orthorhombic BiF3, (100) surface, slab thickness = 6.5 Å; r2SCAN meta-GGA; computed smallest direct gap: 5.351 eV
Ru2Co2CuAl5 (P4/mmm); SevenNet-l3i5 (machine-learned potential) (remark: without LO-TO splitting); top optical phonon: 374 cm⁻¹
Ge2AlTaO6, sheet; r2SCAN meta-GGA; electron affinity: 3.0 eV
Ca2MgCu4Ga3 (C222); HSE06 hybrid DFT; density of states within about 0.4 eV of the Fermi level: 0.379 states/eV per atom
NiCu5Al4 (P3m1), Si-on-Al substitution (site 1 of 4), doped with 6.25% silicon; DFT (PBEsol) (remark: doubtful); net spin moment of the cell: 0.657 μB
TiAl2 (Cmmm), Sn-on-Al substitution (site 1 of 3), site fraction 1/24; r2SCAN meta-GGA; substitution energy: 0.9 eV
cubic CaSiO3 perovskite (Pm-3m), Re-on-Si substitution, site fraction 1/8; DFT-LDA (remark: doubtful); computed widest gap near the Fermi level: 1.845 eV
LaIrPdSb2 (Cmme); r2SCAN meta-GGA; lattice constant a: 6.553 Å; lattice constant b: 6.563 Å; lattice constant c: 10.42 Å